Computed values

crystal  symmetry  functional  remark  ΔH$_{f}$ [eV per atom]
Ta2WMoP4  Amm2  HSE06  doubtful: it includes the strain energy of another functional's geometry  -0.85
La2AlTe  Cmcm  LDA  doubtful: it includes the strain energy of another functional's geometry  -0.91